{"formula": "Pb2ZnSnS4", "sg": "Pmm2, No. 25", "xc": "r2SCAN", "E_f [eV atom⁻¹]": -0.55}
{"formula": "HfTi2", "sg": "P-62m, No. 189", "xc": "PET-OMat-S (machine-learned potential)", "E_f [eV atom⁻¹]": 0.04}
{"formula": "Li2ZnGeTe2Se2", "sg": "P1, No. 1", "xc": "PBEsol", "E_f [eV atom⁻¹]": -0.61}
{"formula": "LuScSe2", "sg": "R3m, No. 160", "xc": "optB86b-vdW", "E_f [eV atom⁻¹]": -1.66}
{"formula": "ZrNb3C2P2", "sg": "P3m1", "xc": "r2SCAN", "E_f [eV atom⁻¹]": -1.02}
{"formula": "L21 HfCu2Al", "xc": "r2SCAN", "E_f [eV atom⁻¹]": -0.36}
{"formula": "In3Ga2AlP6", "sg": "Pmm2, No. 25", "xc": "PBEsol", "E_f [eV atom⁻¹]": -0.32}
{"formula": "Rh3Pt", "sg": "I4/mmm, No. 139", "xc": "PBEsol", "E_f [eV atom⁻¹]": -0.02}
{"formula": "Hf3NbGa2N2", "sg": "P3m1, No. 156", "xc": "r²SCAN+SOC", "E_f [eV atom⁻¹]": -1.10}
{"formula": "Ga3AlP3As", "sg": "R3m", "xc": "PET-OMat-S (machine-learned potential)", "E_f [eV atom⁻¹]": -0.43}
{"formula": "RuIrGa2", "sg": "Fm-3m, No. 225", "xc": "LDA", "E_f [eV atom⁻¹]": -0.43}
{"formula": "Nb4MoN5", "sg": "Amm2, No. 38", "xc": "r2SCAN", "E_f [eV atom⁻¹]": -1.16}